r2SCAN ΔSCF on r2SCAN+rVV10 geometries gives a surface Hf atom (bonded to 6 O, and to O of the adsorbate; 1.6 Å below the adsorbate-free surface's top heavy atom; one of 2 alike) beside the adsorbed product of the step O-H* + Si(OEt)4 → O-Si(OEt)3* + EtOH on hydroxyl-covered monoclinic HfO2(-111) with OH densities of 2.3 nm⁻² (terminal) and 2.3 nm⁻² (bridging) (coverage = 0.76/nm2) (remark: its lab check passed, but had no case like this; its calibration, in a metal, may not carry over; the product may have lower forms; less sure for a transition metal in a compound) a core-level Hf 4f7/2 binding energy (from the vacuum level of the adsorbate-free surface, calibrated to one measured line) of 21.51 eV.